First-principles data

| compound | space group | system | method | remark | result |
|---|---|---|---|---|---|
| m-hafnium dioxide | - | As on the O site, O site surrounded by 3 Hf atoms averaging 2.08 Å away, m_tot(q = +3) = 0 μB, m_tot(q = +2) = 1 μB, q = +3 not in its ground-state configuration | HSE06 | it has rearranged away from the named sites; one charge is never the lowest (negative U); such barriers missed their lab check, and real ones can be far lower | classical electron trapping barrier from configuration-coordinate potential energy curves, defect charge +3 before capture 0.92 eV; Marcus barrier for electron capture in charge state +3 0.33 eV |
| beta-trisilicon tetranitride | P6_3/m, No. 176 | Cd on the Si site, μ_tot(q = 0) = 2 μB, μ_tot(q = -1) = 1 μB | HISS | the spin is unsure; from an extrapolated curve; such barriers missed their lab check, and real ones can be far lower | classical hole-capture energy barrier from the crossing of the configuration-coordinate curves, initial charge -1 0.05 eV |
| 4H-carborundum | P6_3mc, No. 186 | Fe interstitial, N↑ − N↓ equivalent to 3 μB at q = +1 and 2 μB at q = 0, higher-lying local minimum at q = 0 | DD-r²SCAN | such barriers missed their lab check, and real ones can be far lower | classical electron trapping barrier from configuration-coordinate potential energy curves, defect charge +1 before capture 0.92 eV; Marcus barrier for electron capture in charge state +1 0.38 eV; classical hole-capture energy barrier from the crossing of the configuration-coordinate curves, initial charge 0 1.58 eV; non-radiative hole-capture barrier by Marcus theory, starting from charge state 0 2.17 eV |
| α-quartz silicon dioxide | P3_221, No. 154 | Se on the O site, N↑ − N↓ equivalent to 2 μB at q = +2 and 1 μB at q = +1, higher-lying local minimum at q = +1 | HISS | the spin is unsure; such barriers missed their lab check, and real ones can be far lower | classical hole-capture energy barrier from the crossing of the configuration-coordinate curves, initial charge +1 0.37 eV; non-radiative hole-capture barrier by Marcus theory, starting from charge state +1 0.31 eV |